| Crystal | Space group | System | Theory | Average volume per atom [Å³ per atom] |
|---|---|---|---|---|
| GaZnCo2Pt2Hf2 | P-4m2 | under 6 GPa | MACE-MPA-0 (machine-learned potential) | 14.7 |
| Ru3RhNiAl5 | P4mm | - | HSE | 12.9 |
| CdAu5Pd6 | P2/m | - | GGA-PBEsol | 15.8 |
| Ta2CN | P4/mmm | - | r²SCAN | 10.9 |
| Ga6InSb5As2 | R3m | -3% isotropic strain within the (0001) plane | r²SCAN | 26.7 |
| Ag2CdGeS3Te | P1 | - | r²SCAN | 24.9 |
| Bi4Te3 | R-3m | - | PET-OMat-S+D3(BJ) (machine-learned potential) | 33.9 |
| In4BSb2As3 | R3m | - | r²SCAN | 28.3 |